Q: What does transition-state theory on r2SCAN+rVV10 give for the reaction Si-O + H2O → Si-OH + H-O of one molecule with one Si-O bond in amorphous Hf2Si2O5N2 (at one 1.62 Å bond picked for a low transition state and for a low product, with the attacked Si bonded to 3 O and 1 N, and the leaving O to 2 Si at an angle of 132° to the bond) (remark: not checked against measurements; a learned potential made the glass; other bonds change too; the search is unsure in glasses with a metal; includes the molecule's move from another atom, where it may react more easily; rough, as the saddle's unstable mode wasn't resolved; no tunnelling or back reaction)?
A: The log₁₀ of the elementary-step rate constant in s⁻¹ once the molecule has reached the bond, at 400 °C is 0.3 and the log₁₀ of the elementary-step rate constant in s⁻¹ once the molecule has reached the bond, at 900 °C is 5.7.

Q: What does r2SCAN+rVV10 + harmonic transition-state theory on rescaled rev-vdW-DF2 geometries and vibrations give for H diffusion toward the bulk at the Mo(110) surface (the most weakly bound atom of an adsorbed layer of 14.3 H atoms/nm² (8 per cell), with the others left on the surface, from its most stable site up to 2.15 Å deep to that 2.15 to 4.3 Å deep, no tunneling) (remark: not checked against measurements)?
A: The log₁₀[k(200 °C)/s⁻¹] is 8.5, the log₁₀[k(300 °C)/s⁻¹] is 9.3 and the log₁₀[k(400 °C)/s⁻¹] is 9.9.